{"compound": "Mg2 Mo1 O4", "space_group": "C2/c", "method": "hybrid DFT (HSE06)", "computed band gap [eV]": 2.32}
{"compound": "ZnSnAsP", "space_group": "I212121", "system": "+2.4% uniaxial strain along [100]", "method": "evGW@r2SCAN", "computed band gap [eV]": 1.07}
{"compound": "Ag3 Ba1 Ca2 O6", "space_group": "C2/m", "method": "DFT (r2SCAN)", "computed band gap [eV]": 0.00}
{"compound": "Ca5 Ga4 Ge1", "space_group": "P4/mmm", "system": "on the lattice of Ca5Ga4Sn", "method": "r2SCAN+rVV10", "computed band gap [eV]": 0.00}
{"compound": "Ag3 Pt5", "space_group": "Amm2", "system": "-1% biaxial strain in the (001) plane", "method": "hybrid DFT (HSE06)", "computed band gap [eV]": 0.00}
{"compound": "Mo1 Se4 Sn1", "space_group": "Imm2", "system": "on the lattice of ZrSnSe4", "method": "rev-vdW-DF2", "computed band gap [eV]": 0.00}
{"compound": "H1 Li2 S4 Sb1", "space_group": "P1", "method": "B3LYP", "computed band gap [eV]": 3.43}
{"compound": "Co9 Fe1 Pt2", "space_group": "P3m1", "system": "+1% biaxial strain in the (11-20) plane", "method": "PBEsol+DMFT", "computed band gap [eV]": 0.00}
{"compound": "Co3 Pt1", "space_group": "Imm2", "method": "MS-B86bl", "computed band gap [eV]": 0.00}
{"compound": "CuInSn", "space_group": "I-4m2", "method": "DFT-PBEsol", "computed band gap [eV]": 0.00}
{"compound": "Al1 O8 Rb1 Se2", "space_group": "P-3m1", "system": "at 4 GPa", "method": "DFT (r2SCAN)", "computed band gap [eV]": 3.92}
{"compound": "Ba1 Cu1 P2 Sr1", "space_group": "Cmc21", "system": "+1% biaxial strain in the (001) plane", "method": "hybrid DFT (HSE06)", "computed band gap [eV]": 0.00}
{"compound": "Te1 Ti3", "space_group": "Pm-3n", "system": "+2% uniaxial strain along [001]", "method": "MS-PBEl", "computed band gap [eV]": 0.00}
{"compound": "Pt2Si", "space_group": "I4/mmm", "system": "+2% uniaxial strain along [110]", "method": "hybrid DFT (HSE06)", "computed band gap [eV]": 0.00}
{"compound": "Hg2AlBi5", "space_group": "Cm", "system": "on the lattice of Hg2InBi5", "method": "DFT (LDA)", "remark": "doubtful: it relaxed to a cell whose proportions differ from the given one's by over 8%", "computed band gap [eV]": 0.00}
{"compound": "rock-salt TlCl", "space_group": "Fm-3m", "system": "+2% biaxial strain in the (110) plane", "method": "QSGW", "computed band gap [eV]": 4.16, "lab value": "unstrained TlCl (CsCl structure, Pm-3m): band gap 3.25 eV (4.2 K, indirect, X6+ to R6-)"}